hexagonal lanthanum oxide by HSE06 → calculated minimum vertical band gap 5.497 eV [experiment: La2O3 (C-form, Ia-3): optical gap = 5.6 eV (film, onset of strong absorption, UV absorption edge)]
phosphorus pentafluoride [P63/mmc], on the lattice of AsF5 by r2SCAN+D3(BJ) → calculated minimum vertical band gap 8.389 eV